Calculations on an isolated Cr adatom on W(100) with r2SCAN+rVV10 (remark: functionals disagree on its spin; the slab's magnetism may be an artefact) yield a nearest-neighbour distance to W at the saddle point for the most facile hop of 2.66 angstrom, an elevation above the unadsorbed surface's outermost atom at the activated state of the easiest hop of 1.98 angstrom, a Bader charge at the transition state of the lowest-barrier hop of 0.27 e and a magnitude of the adatom's Hirshfeld spin moment at the transition state of the lowest-barrier hop of 4.33 Bohr magnetons.